First-principles data

Q: What does r2SCAN give for monoclinic TaW$_2$Mo$_2$ (space group C2/m, monoclinic) (biaxially strained by +1.6% in the (001) plane, cell otherwise fixed)?
A: The calculated band gap is 0.00 eV.